Simulation summary

[r²SCAN] amorphous InGaZnO4, Zn atom (bonded to 4 O; 3.76 Å from the defect) at an O vacancy (charge 0; the missing O was bonded to 1 In and 3 Zn; nearest metals Zn at 1.7 Å, Zn at 1.9 Å, In at 2.0 Å, Zn at 2.5 Å and Ga at 3.5 Å) (remark: not checked against measurements; a learned potential made the glass; it may ionize in a larger cell; with the core hole its sign may differ): initial-state Zn 1s core-level binding energy shift relative to the Zn average in the defect-free film = 0.10 eV, initial-state contribution to the Zn 1s binding energy shift, referenced to the same atom with no defect present = 0.30 eV